Calculated properties

Crystal	Symmetry	Case	Method	Remark	Result	observed
hexagonal boron nitride	-	C_N	hybrid DFT (HSE06)	the host's gap may be too narrow; not checked against measurements	transition level above valence band (0/-1) 2.48 eV; transition level below conduction band (0/-1) 3.03 eV	-
zinc-blende AlP	F-43m	interstitial Cl	hybrid DFT (HSE06)	a lower state may be missing; this method missed its lab check	transition level above valence band (+1/-1) 1.51 eV; transition level below conduction band (+1/-1) 0.78 eV	-
2H-tungsten diselenide	-	Alᵢ	r2SCAN+rVV10 with HSE06 band edges	a lower state may be missing	transition level above valence band (+2/+1) 0.37 eV; transition level below conduction band (+2/+1) 1.14 eV	-
Cl adatom defect in free-standing monolayer phosphorene	-	-	r2SCAN+rVV10+SOC	such values missed their lab check	transition level above valence band (+1/0) -0.06 eV; transition level below conduction band (+1/0) 1.09 eV; transition level relative to the vacuum level (+1/0) -5.25 eV; transition level above valence band (0/-1) 0.86 eV; transition level below conduction band (0/-1) 0.17 eV; transition level relative to the vacuum level (0/-1) -4.34 eV	-
alpha-quartz SiO2	P3221	P on O's site	r2SCAN with HSE06 band edges	the host's gap may be too narrow; this method missed its lab check	transition level above valence band (0/-1) 4.97 eV; transition level below conduction band (0/-1) 2.82 eV	-
hafnium silicate	I4₁/amd	B_Hf	DD-RSH-CAM	this method missed its lab check	transition level above valence band (+3/+2) 1.48 eV; transition level below conduction band (+3/+2) 7.38 eV; transition level above valence band (0/-1) 2.61 eV; transition level below conduction band (0/-1) 6.25 eV	-
free-standing puckered SnS ML with Cl at one S site	-	-	hybrid DFT (HSE06)	depends on the cell's size; one charge is never the lowest in HSE06 (negative U); such values missed their lab check	transition level above valence band (+1/0) 1.83 eV; transition level below conduction band (+1/0) 0.40 eV; transition level relative to the vacuum level (+1/0) -3.38 eV; transition level above valence band (0/-1) 1.83 eV; transition level below conduction band (0/-1) 0.40 eV; transition level relative to the vacuum level (0/-1) -3.38 eV	-
diamond cubic silicon	Fd3̄m	Mgᵢ, global-minimum configuration found for each charge state	DFT (r2SCAN)	one charge would lose its carrier to a band	transition level above valence band (+1/0) 0.82 eV; pressure coefficient of the transition level's height above the valence band (+1/0) -13 meV/GPa; pressure coefficient of the transition level's depth below the conduction band (+1/0) -4 meV/GPa	Si (Fd-3m): defect level below the conduction band = 0.1075 eV (for Mg, donor, interstitial Mg(0))
Re-doped Janus 2H-MoSSe monolayer, Re on the Mo sublattice, free-standing	-	-	hybrid DFT (HSE06)	such values missed their lab check	transition level above valence band (+1/0) 1.42 eV; transition level below conduction band (+1/0) 0.69 eV; transition level relative to the vacuum level (+1/0) -4.65 eV; transition level above valence band (0/-1) 2.21 eV; transition level below conduction band (0/-1) -0.10 eV; transition level relative to the vacuum level (0/-1) -3.86 eV	-
Ge on In's site beside a vacancy of Se in free-standing monolayer InSe	-	-	rev-vdW-DF2	such values missed their lab check	transition level above valence band (0/-1) 1.17 eV; transition level below conduction band (0/-1) 0.29 eV; transition level relative to the vacuum level (0/-1) -4.99 eV	-
ordered In₀.₁₂₅Al₀.₈₇₅N	Cm	Zn_In, ordered alloy	r2SCAN with HSE06 band edges + a polaron self-interaction correction	the host's gap may be too narrow; this method missed its lab check	transition level above valence band (0/-1) 1.21 eV; transition level below conduction band (0/-1) 3.32 eV	-
rutile SnO2	P42/mnm	Cd on Sn's site	G0W0@r2SCAN + r2SCAN relaxation energies	the host's gap may be too narrow; the carriers probably lie mostly on the host's atoms; not converged with the cell's size; not checked against measurements	transition level above valence band (-1/-2) 1.43 eV	-
α-silicon nitride	-	H_N, 2a site, CN = 3 (Si), d_avg = 1.73 Å	r2SCAN with HSE06 band edges	a charge may not be stable; an unsure finite-size correction; the carriers may be the host's own; the host's gap may be too narrow	transition level above valence band (-2/-4) 5.90 eV; transition level below conduction band (-2/-4) 0.23 eV	-
C-on-S substitutional defect in suspended monolayer 2H-MoS₂ subjected to 2% equibiaxial tension	-	-	hybrid DFT (HSE06)	such values missed their lab check	transition level above valence band (0/-1) 1.49 eV; transition level below conduction band (0/-1) 0.26 eV; transition level relative to the vacuum level (0/-1) -4.79 eV	-
hafnium adatom on free-standing single-layer 1T-SnS₂	-	-	r2SCAN+rVV10	depends on the cell's size; the same atoms are lower as another defect; such values missed their lab check	transition level above valence band (+1/0) 1.43 eV; transition level below conduction band (+1/0) 0.52 eV; transition level relative to the vacuum level (+1/0) -5.68 eV	-
cubic boron arsenide	-	Cr_B	r2SCAN with HSE06 band edges	less sure for a partly filled d or f shell; this method missed its lab check	transition level above valence band (+1/0) 0.64 eV; transition level below conduction band (+1/0) 1.19 eV	-
Al7BN8	Cm	Mo on B's site, an ordered alloy	G0W0@r2SCAN + r2SCAN relaxation energies	less sure for a partly filled d or f shell; an unsure finite-size correction; the host's gap may be too narrow; not converged with the cell's size; not checked against measurements	transition level above valence band (+3/+2) 1.16 eV	-
zinc-blende SiGe	F-43m	Cd on Si's site, an ordered alloy, net spin 1 μB at charge -1 and 0 μB at charge -2	HISS	this method missed its lab check	transition level above valence band (-1/-2) 0.70 eV; transition level below conduction band (-1/-2) 0.65 eV	-
ordered Ga₀.₁₂₅Al₀.₈₇₅N	Cm	Tiᵢ, ordered alloy	G0W0@r2SCAN + r2SCAN relaxation energies	a lower state may be missing; less sure for a partly filled d or f shell; an unsure finite-size correction; the host's gap may be too narrow; not converged with the cell's size; not checked against measurements	transition level above valence band (+4/+3) 1.23 eV	-
c-indium oxide	-	vanadium-on-In substitution, Wyckoff position 24d, coordinated by 6 O at an average distance of 2.19 Å	hybrid DFT (HSE06)	less sure for a partly filled d or f shell; the host's gap may be too narrow; this method missed its lab check	transition level above valence band (+2/+1) 1.55 eV; transition level below conduction band (+2/+1) 1.06 eV; transition level above valence band (+1/0) 2.26 eV; transition level below conduction band (+1/0) 0.34 eV	-
ordered Ge₀.₂₅Si₀.₇₅	P4̄m2	Auᵢ, ordered alloy	hybrid DFT (HSE06)	a lower state may be missing; spin-orbit coupling matters here, and is left out; a less sure level; may be too deep; less sure for a partly filled d or f shell; a charge may not be stable; this method missed its lab check	transition level above valence band (+1/0) 0.76 eV; transition level below conduction band (+1/0) 0.16 eV; transition level above valence band (0/-1) 0.83 eV; transition level below conduction band (0/-1) 0.10 eV	-
an extra Co atom in amorphous Al2O3	-	mean over cells' lowest sites	DFT (r2SCAN)	not checked against measurements; a learned potential made the glass; an electronic state is unsure; inside a band	transition level above valence band (+3/+2) -0.13 eV	-
N_O in amorphous In-Ga-Zn-O (In:Ga:Zn = 2:1:1)	-	at the oxygen site bound to gallium at 1.83 and 1.88 Å and to indium at 2.12 Å before defect formation	hybrid DFT (HSE06)	a learned potential made the glass; not checked against measurements, and a related check on crystals missed; one site in one model	transition level above valence band (+1/-1) 1.65 eV	-
Li-atom interstitial in amorphous SiCN:H film material with hydrogen concentration of 21 at.%	-	most stable site in each amorphous cell, cell-averaged	HSE06 on r2SCAN geometries	not checked against measurements; the glass is a bond-switching model; the guest binds to a flaw of the glass in some cells; charge or spin leaves the guest in some cells	transition level above valence band (+1/0) 2.15 eV	-
monoclinic hafnium oxide	-	Re_Hf, global-minimum configuration found for each charge state	DD-r2SCAN	not checked against measurements	transition level above valence band (0/-1) 5.19 eV; pressure coefficient of the transition level's height above the valence band (0/-1) 19 meV/GPa; pressure coefficient of the transition level's depth below the conduction band (0/-1) -11 meV/GPa	-
In3AlAs4	P-43m	interstitial Ni, an ordered alloy	hybrid DFT (HSE06)	a lower state may be missing; spin-orbit coupling matters here, and is left out; less sure for a partly filled d or f shell; this method missed its lab check	transition level above valence band (+1/0) 0.97 eV; transition level below conduction band (+1/0) 0.07 eV	-
excess Al atom in non-crystalline Si₄O₅N₂	-	most stable site in each amorphous cell, cell-averaged	DD-PBE0 on r2SCAN geometries	not checked against measurements; a learned potential made the glass	transition level above valence band (+3/+1) 1.91 eV	-
an extra In atom in organosilicate glass (SiCOH) with two methyl groups to three Si	-	mean over cells' lowest sites	r2SCAN+rVV10 on r2SCAN geometries	not checked against measurements; the glass is a bond-switching model; inside a band	transition level above valence band (+2/+1) -0.46 eV	-
α-AlF3	R-3c	C on Al's site	G0W0@r2SCAN + r2SCAN relaxation energies	the host's gap may be too narrow; not converged with the cell's size; not checked against measurements	transition level above valence band (+1/0) 8.30 eV; transition level above valence band (0/-1) 7.91 eV	-
Mn_Hf in free-standing monolayer 1T-HfS₂	-	-	r2SCAN+rVV10+SOC	one charge is never the lowest in HSE06 (negative U); such values missed their lab check	transition level above valence band (+2/+1) 0.11 eV; transition level below conduction band (+2/+1) 1.46 eV; transition level relative to the vacuum level (+2/+1) -6.54 eV; transition level above valence band (+1/0) -1.33 eV; transition level below conduction band (+1/0) 2.89 eV; transition level relative to the vacuum level (+1/0) -7.97 eV	-
α-Al2O3	R-3c	N on O's site next to a vacancy of O, in its lowest form at each charge	DFT (r2SCAN)	not checked against measurements	transition level above valence band (+1/0) 3.24 eV; pressure coefficient of the transition level's height above the valence band (+1/0) -14 meV/GPa; pressure coefficient of the transition level's depth below the conduction band (+1/0) 64 meV/GPa	-
an adatom of Sn on free-standing monolayer GaS	-	-	hybrid DFT (HSE06)	such values missed their lab check	transition level above valence band (0/-1) 2.85 eV; transition level below conduction band (0/-1) 0.39 eV; transition level relative to the vacuum level (0/-1) -3.92 eV	-